Task: estimate the optPBE-vdW result for a neutral Se antisite on the S site in TaW$_{3}$S$_{2}$Se$_{6}$ (space group P$\bar{6}$m2, #187) (48-atom cell, from the pure elements) (remark: doubtful: it includes the strain energy of another functional's geometry).
Answer: formation energy 0.6 eV

Task: estimate the r2SCAN+SOC result for a neutral vacancy on the Ba sublattice (site 2 of 2) in Ba$_{2}$AuSi (space group R3m, #160) (28-atom cell).
Answer: near-Fermi-level density of states (DOS, window half-width ≈ 0.4 eV) 0.613 states/eV per atom

Q: What does BEEF-vdW give for a neutral S antisite on the Se site (site 3 of 3) in Pt$_{3}$TeS$_{2}$Se$_{3}$ (space group Cm, #8) (27-atom cell)?
A: The near-Fermi-level density of states (DOS, window half-width ≈ 0.4 eV) is 0.222 states/eV per atom.

Q: What does r²SCAN give for Co substituting for Ni in Hf3PdNi2Al3 (space group P-62m) (25% Co)?
A: The near-Fermi-level density of states (DOS, window half-width ≈ 0.4 eV) is 0.404 states/eV per atom.

Task: estimate the HSE result for Re substituting for Ga in hexagonal InGaO3 (space group P63/mmc) (12.5% Re) (remark: doubtful).
Answer: total spin moment m$_{s}$ of the cell 4 μB and maximum local spin moment 3.314 μB

Q: What does r²SCAN give for Y$_{3}$Sc$_{2}$In$_{2}$N$_{7}$ (space group R3m, #160)?
A: The a-axis length is 3.356 angstrom and the c-axis lattice parameter is 56.45 angstrom.

Q: What does M06-2X give for a B-for-C substitution in rhombohedral beta-CuCNS (1 in 13) (remark: doubtful)?
A: The theoretical largest eigenvalue gap in the neighborhood of the Fermi level is 3.951 eV, the theoretical E$_{LUMO}$ − E$_{HOMO}$ is 3.951 eV and the total spin moment m$_{s}$ of the cell is 1 μB.
In the lab, CuCNS (β, R3m) shows an optical gap of 3.6 eV (p-type, absorption edge at 345 nm, diffuse reflectance).

Q: What does rVV10 give for a neutral S antisite on the Hf site in HfNbPtS$_{6}$ (space group P3m1, #156) (36-atom cell)?
A: The near-Fermi-level density of states (DOS, window half-width ≈ 0.4 eV) is 0.253 states/eV per atom.

Task: estimate the r2SCAN+D3(BJ) result for a P-for-Se substitution in germanium(IV) selenide (space group C2/m, #12) (1 in 24).
Answer: a-axis length 11.03 angstrom, lattice constant b 6.130 angstrom, c-axis lattice parameter 6.191 angstrom, ⟨d⟩ from the doped site to its 2 NNs 2.325 angstrom and lattice volume change on a per-atom basis -0.780 %

Q: What does GGA-PBEsol give for Sc6Sn2O (space group P-3m1)?
A: The lowest zone-center optical phonon frequency (negative if imaginary) is 107.6 cm⁻¹.

Task: estimate the GGA-PBEsol result for Sr$_{2}$Sn$_{3}$O$_{8}$ (space group C2/m, #12) (remark: doubtful).
Answer: direction-averaged hole mass m$_{h}$ (harmonic mean) 4.961 m₀

Task: estimate the r²SCAN result for an Al-for-Sn substitution (site 3 of 3) in Pb$_{5}$Sn$_{3}$S$_{4}$Se$_{4}$ (space group Pmm2, #25) (1 in 6).
Answer: energy of substitution 0.1 eV

Q: What does HSE give for the (10$\bar{1}$1) facet of RuNi$_{2}$Cu$_{2}$ (space group R$\bar{3}$m, #166) (8.8 Å film)?
A: The theoretical E$_{gap}$ is 0.0 eV.

Task: estimate the GGA-PBEsol result for neutral B at an interstitial site in Y$_{3}$In$_{4}$ (space group R$\bar{3}$, #148) (28-atom cell).
Answer: near-Fermi-level density of states (DOS, window half-width ≈ 0.4 eV) 0.614 states/eV per atom

Task: estimate the r2SCAN+D3(BJ) result for a sheet of Nb3TeCl7 (space group P-3m1) (2 layers).
Answer: mean nearest-neighbor separation 2.501 angstrom, thickness t measured between outermost atomic centres 9.745 angstrom and average spacing between adjacent layers 6.613 angstrom

Q: What does HISS give for the (11$\bar{2}$0) facet of CsYMnBr$_{6}$ (space group P312, #149) (7.0 Å film)?
A: The maximum local spin moment is 4.592 μB.

Q: What does DFT-LDA give for a neutral native C interstitial in Ge$_{5}$C (space group P$\bar{3}$m1, #164) (36-atom cell)?
A: The maximum local spin moment is 0.000 μB.

Q: What does GGA-PBEsol give for BeMg₂TeSeS (space group Cm, No. 8)?
A: The mean atomic volume is 24 Å³/atom.

Q: What does r²SCAN give for the (10-10) surface of Y6MnSn2 (space group P-62m) (20.9 Å film)?
A: The total magnetic moment per atom is 0.0 Bohr magnetons per atom.

Task: estimate the r²SCAN result for a neutral Ca antisite on the Cu site in CaPt$_{3}$Cu$_{2}$ (space group P6/mmm, #191) (36-atom cell).
Answer: average outward breathing displacement of the defect's nearest neighbours 0.140 angstrom and largest host-atom relaxation distance 0.251 angstrom

Task: estimate the GGA-PBEsol result for the (010) facet of CsRb$_{4}$Br$_{5}$ (space group Immm, #71) (10.4 Å film).
Answer: surface energy 0.1 J m⁻²

Task: estimate the GGA-PBEsol result for RhCo (space group P2/m).
Answer: total magnetic moment per atom 1.0 Bohr magnetons per atom

Task: estimate the r²SCAN result for a neutral Sn antisite on the In site (site 3 of 4) in In$_{9}$SnBi$_{2}$ (space group P4/mmm, #123) (24-atom cell, from the pure elements) (remark: doubtful: the cells may differ in a second way, such as a distortion that only some of them made, so their differences needn't come from the stated change).
Answer: formation energy 0.0 eV

Task: estimate the TASK result for the (11-20) surface of Rb2NaMnH6 (space group P-3m1) (11.9 Å film) (remark: doubtful).
Answer: work function φ 1.1 eV